Simulation summary

formula  system  functional  sum of Ga atomic spin populations [electrons]  sum of N atomic spin populations [electrons]  sum of Sc atomic spin populations [electrons]
α-gallium nitride  Sc_{Ga}–v_{Ga} pair, q = -1, S = 1, approx. Cs point group  hybrid DFT (HSE06)  -0.03  2.02  0.00